First-principles data

With r²SCAN, we obtain for monoclinic Hf2 Ni2 Zn3 (C2/m) a nearest-neighbour Ni–Zn distance of 2.45 Å and a nearest-neighbour Hf–Ni distance of 2.60 Å.

With r²SCAN, we obtain for MgPd3 (P63/mmc) a nearest-neighbour Mg–Pd distance of 2.77 Å.

Calculations on tetragonal Cl7 Cr2 Cs2 Rb1 (I4/mmm) with r2SCAN+U+rVV10 yield a nearest-neighbour Cr–Cl distance of 2.46 Å, a nearest-neighbour Cs–Cl distance of 3.47 Å and a nearest-neighbour Rb–Cl distance of 3.47 Å.

Calculations on NaBiVCl6 (P-31c) with r2SCAN+U+rVV10 yield a nearest-neighbour V–Cl distance of 2.50 Å, a nearest-neighbour Bi–Cl distance of 2.72 Å and a nearest-neighbour Na–Cl distance of 2.80 Å.

Calculations on monoclinic La1 Rb1 S4 Ti1 (P21/m) with r2SCAN+rVV10 yield a nearest-neighbour Ti–S distance of 2.23 Å, a nearest-neighbour La–S distance of 2.91 Å and a nearest-neighbour Rb–S distance of 3.32 Å.

With r²SCAN, we obtain for tetragonal Ca1 Ge1 Sn2 (P4/mmm) a nearest-neighbour Ca–Ge distance of 3.23 Å and a d_NN(Sn–Sn) of 3.23 Å.

With r²SCAN, we obtain for monoclinic La4 N1 Pd1 (C2/c) a nearest-neighbour La–N distance of 2.50 Å and a nearest-neighbour La–Pd distance of 2.89 Å.

Calculations on monoclinic O3 Se1 Sr1 (P21/c) with r2SCAN+rVV10 yield a nearest-neighbour Se–O distance of 1.70 Å and a nearest-neighbour Sr–O distance of 2.51 Å.

With r²SCAN, we obtain for tetragonal SrGaCmO4 (I4mm) a nearest-neighbour Ga–O distance of 1.92 Å, a shortest Cm–O bond length of 2.34 Å and a nearest-neighbour Sr–O distance of 2.38 Å.

Calculations on TaNbW2 (F-43m) with r²SCAN yield a nearest-neighbour Nb–W distance of 2.79 Å, a nearest-neighbour Ta–Nb distance of 2.79 Å and a nearest-neighbour Ta–W distance of 2.79 Å.

With r²SCAN, we obtain for orthorhombic Al1 Ti1 (Cmcm) a d_NN(Al–Al) of 2.57 Å and a nearest-neighbour Ti–Al distance of 2.72 Å.

With r2SCAN+rVV10, we obtain for orthorhombic F2 Nb1 Rb5 S4 (Amm2) a nearest-neighbour Nb–S distance of 2.28 Å and a nearest-neighbour Rb–F distance of 2.66 Å.

With r²SCAN, we obtain for rhombohedral O12 Os3 Pa1 Tl2 (R-3m) a nearest-neighbour Os–O distance of 1.87 Å, a nearest-neighbour Pa–O distance of 2.17 Å and a nearest-neighbour Tl–O distance of 2.74 Å.

With r²SCAN, we obtain for tetragonal As3 Si1 Zr2 (P-4m2) a nearest-neighbour Si–As distance of 2.59 Å and a nearest-neighbour Zr–As distance of 2.78 Å.

With r²SCAN, we obtain for Mg3Ir4Al (P4/mmm) a nearest-neighbour Ir–Al distance of 2.59 Å and a nearest-neighbour Mg–Ir distance of 2.66 Å.

Calculations on Ba3ScIr2O9 (P-3m1) with r²SCAN yield a nearest-neighbour Ir–O distance of 1.97 Å, a nearest-neighbour Sc–O distance of 2.10 Å and a nearest-neighbour Ba–O distance of 2.86 Å.

Calculations on CaRh2Ge2 (P4/nmm) with r²SCAN yield a nearest-neighbour Rh–Ge distance of 2.46 Å and a nearest-neighbour Ca–Rh distance of 3.21 Å.

With r²SCAN, we obtain for monoclinic Co2 Ga1 Zr2 (C2/c) a d_NN(Co–Co) of 2.20 Å, a nearest-neighbour Co–Ga distance of 2.47 Å and a nearest-neighbour Zr–Co distance of 2.64 Å.

Calculations on monoclinic C14H18Cl2N2Pt (P21/c) with r2SCAN+rVV10 yield a nearest-neighbour H–C distance of 1.08 Å, a nearest-neighbour N–C distance of 1.34 Å, a d_NN(C–C) of 1.38 Å, a nearest-neighbour N–Pt distance of 2.02 Å and a nearest-neighbour Pt–Cl distance of 2.31 Å.

Calculations on monoclinic La1 O8 Rb1 Te2 (C2/c) with r²SCAN yield a nearest-neighbour Te–O distance of 1.84 Å, a nearest-neighbour La–O distance of 2.32 Å and a nearest-neighbour Rb–O distance of 2.89 Å.

With r²SCAN, we obtain for orthorhombic Ra1 Si1 Sr1 (Pnma) a nearest-neighbour Sr–Si distance of 3.26 Å and a nearest-neighbour Ra–Si distance of 3.48 Å.

With r²SCAN, we obtain for LuCm3V4O16 (C222) a nearest-neighbour V–O distance of 1.71 Å, a nearest-neighbour Lu–O distance of 2.27 Å and a shortest Cm–O bond length of 2.34 Å.

Calculations on orthorhombic Ca1 Ga1 Ir1 Sn1 (Amm2) with r²SCAN yield a nearest-neighbour Ir–Ga distance of 2.61 Å, a nearest-neighbour Ir–Sn distance of 2.68 Å and a nearest-neighbour Ca–Ir distance of 2.86 Å.

With r2SCAN+rVV10, we obtain for NaH2PO2 (C2/m) a nearest-neighbour H–P distance of 1.42 Å, a nearest-neighbour P–O distance of 1.50 Å and a nearest-neighbour Na–O distance of 2.26 Å.